At the HISS+SOC level, Si3Ge3N8 [R-3m] shows a transverse speed of sound in a polycrystal of 6.581 km/s and an elastic Debye temperature of 1048 K.
According to SevenNet-l3i5 (machine-learned potential), Nb₃Mo₂WRu₃Ni₃ [P-1, #2] has a transverse speed of sound in a polycrystal of 1.493 km/s and an elastic Debye temperature of 206.5 K.
At the PET-OMAD-S (machine-learned potential) level, Sc₆BiSbPS₃ [C2, #5] shows a transverse speed of sound in a polycrystal of 3.090 km/s and an elastic Debye temperature of 377.5 K.
According to vdW-DF, Mg₂SiTe₂Se₂ [Fmm2, #42] has a transverse speed of sound in a polycrystal of 1.825 km/s and an elastic Debye temperature of 189.7 K.
At the DFT-PBEsol level, NbFe₄ [I4/mmm, #139] shows a transverse speed of sound in a polycrystal of 2.920 km/s and an elastic Debye temperature of 423.7 K.
At the DFT-PBEsol level, CrCoSe₂ [P-31m, #162] (remark: doubtful) shows a transverse speed of sound in a polycrystal of 2.300 km/s and an elastic Debye temperature of 306.0 K.
According to DFT-r2SCAN, Sr₄Li₃AgAs₄ [Imm2, #44] has a transverse speed of sound in a polycrystal of 2.826 km/s and an elastic Debye temperature of 321.5 K.
According to rVV10, LaTiO [P4/nmm, #129] has a transverse speed of sound in a polycrystal of 2.806 km/s and an elastic Debye temperature of 354.6 K.
According to DFT-PBEsol, LaAgSe₂ [P2/m, #10] has a transverse speed of sound in a polycrystal of 1.645 km/s and an elastic Debye temperature of 182.3 K.
According to PET-MAD-S 1.6 (machine-learned potential), Pd₂Cl₃F₅ [Cm, #8] has a transverse speed of sound in a polycrystal of 2.143 km/s and an elastic Debye temperature of 282.1 K.
According to SevenNet-0 (machine-learned potential), ordered Mg₀.₂₅Zn₀.₂₅Hg₀.₅O [P-1, #2] has a transverse speed of sound in a polycrystal of 1.787 km/s and an elastic Debye temperature of 249.3 K.
At the SevenNet-l3i5 (machine-learned potential) level, ZnCd2HgS3Se [Pm] shows a transverse speed of sound in a polycrystal of 1.714 km/s and an elastic Debye temperature of 194.7 K.
According to DFT-PBEsol, Hf₂VC [P6₃/mmc, #194] has a transverse speed of sound in a polycrystal of 2.156 km/s and an elastic Debye temperature of 289.2 K.
At the PET-OMat-S (machine-learned potential) level, ordered Mg₀.₅Hg₀.₂₅Zn₀.₂₅Se₀.₂₅Te₀.₇₅ [Cm, #8] shows a transverse speed of sound in a polycrystal of 1.679 km/s and an elastic Debye temperature of 176.3 K.
According to DFT-PBEsol, Ti₃Ir₂CoAl₃ [P-62m, #189] has a transverse speed of sound in a polycrystal of 2.987 km/s and an elastic Debye temperature of 409.2 K.
According to DFT-PBEsol, Ca₄Cu₄As₂BiSb [Imm2, #44] has a transverse speed of sound in a polycrystal of 2.532 km/s and an elastic Debye temperature of 301.5 K.
At the MACE-MPA-0 (machine-learned potential) level, ordered Cs₀.₅Rb₀.₅NaZr₀.₅Ti₀.₅O₃ [Amm2, #38] shows a transverse speed of sound in a polycrystal of 2.175 km/s and an elastic Debye temperature of 280.1 K.
At the DFT-PBEsol level, ordered Mg₀.₂₅Zn₀.₇₅Se₀.₅S₀.₂₅Te₀.₂₅ [Pm, #6] shows a transverse speed of sound in a polycrystal of 2.249 km/s, an elastic Debye temperature of 260.7 K and a hole mass (harmonic mean over directions) of 0.270 m_e.
According to PET-OMAD-S (machine-learned potential), Ba₄Sr₆PdPt [C2/m, #12] has a transverse speed of sound in a polycrystal of 1.505 km/s and an elastic Debye temperature of 137.1 K.
At the DFT-PBEsol level, NaLuPoTe [R3m, #160] (1/1 superlattice) shows a transverse speed of sound in a polycrystal of 1.637 km/s and an elastic Debye temperature of 172.4 K.
According to DFT-PBEsol, ordered ZnS₀.₅Se₀.₂₅Te₀.₂₅ [Amm2, #38] has a transverse speed of sound in a polycrystal of 2.424 km/s and an elastic Debye temperature of 287.6 K.
At the PET-OMAD-S (machine-learned potential) level, Ca₄Pd₄ZnAg [C2/m, #12] shows a transverse speed of sound in a polycrystal of 2.151 km/s and an elastic Debye temperature of 260.4 K.
According to Stillinger-Weber (force field), Zn₇Se₄S₂Te [Cm, #8] has a transverse speed of sound in a polycrystal of 2.572 km/s and an elastic Debye temperature of 301.9 K.
According to SevenNet-l3i5 (machine-learned potential), Mg₃Mo₂WRh₆ [Cmmm, #65] has a transverse speed of sound in a polycrystal of 2.296 km/s and an elastic Debye temperature of 308.8 K.
At the DFT-PBEsol level, Tl2MoO2S2 [C2/c] shows a transverse speed of sound in a polycrystal of 0.921 km/s and an elastic Debye temperature of 108.1 K.
According to PET-OMat-S (machine-learned potential), ordered BaMg₀.₅Cd₁.₅Ge₂ [C222, #21] has a transverse speed of sound in a polycrystal of 2.073 km/s and an elastic Debye temperature of 231.7 K.
According to PET-OMAD-S (machine-learned potential), ordered KLiTe₀.₇₅Se₀.₂₅ [Pm, #6] has a transverse speed of sound in a polycrystal of 2.040 km/s and an elastic Debye temperature of 225.0 K.
At the DFT-PBEsol level, SrCdO₂ [Pnma, #62] shows a transverse speed of sound in a polycrystal of 2.729 km/s and an elastic Debye temperature of 369.3 K.
At the PET-OMat-S (machine-learned potential) level, ordered Cs₁.₅Rb₀.₅PdTe₂ [C2, #5] shows a transverse speed of sound in a polycrystal of 1.225 km/s and an elastic Debye temperature of 120.8 K.
According to PET-OMAD-S (machine-learned potential), Nb₆RhPt [Pm-3, #200] has a transverse speed of sound in a polycrystal of 2.658 km/s and an elastic Debye temperature of 346.3 K.
At the SevenNet-0 (machine-learned potential) level, LaYIn₂O₆ [Pmn2₁, #31] shows a transverse speed of sound in a polycrystal of 2.832 km/s and an elastic Debye temperature of 392.8 K.
At the DFT-PBEsol level, Ca₂La₂O₂S₃ [C2/m, #12] (remark: doubtful: it relaxed to a cell whose proportions differ from the given one's by over 8%) shows a transverse speed of sound in a polycrystal of 2.846 km/s and an elastic Debye temperature of 334.0 K.